DFT results

orthorhombic (oIII, Pca2_1) ZrO₂ with 3.12% of its oxygen sites left vacant without charge compensation, Zr₃₂O₆₂ cell, energetically most favorable orientation of this phase when held to the polar phase's (001) plane at +2% equibiaxial strain by HSE06 on r2SCAN+rVV10 geometries (remark: not checked against measurements) -> E_HOMO − E_HOMO(polar Pca2_1 film), anion-aligned 0.00 eV, ΔE_C relative to the polar Pca21 film (aligned at the anions) 0.01 eV
ZrO₂ in the tetragonal P42/nmc phase with 12.5% cerium substitution on the cation sublattice, ε_xx = ε_yy = 0% referred to the polar phase's (111) plane, this phase's own lowest-energy orientation, one SQS realization, Zr₂₈Ce₄O₆₄ by HSE06 on r2SCAN+rVV10 geometries (remark: not checked against measurements) -> E_HOMO − E_HOMO(polar Pca2_1 film), anion-aligned -0.18 eV, ΔE_C relative to the polar Pca21 film (aligned at the anions) 0.08 eV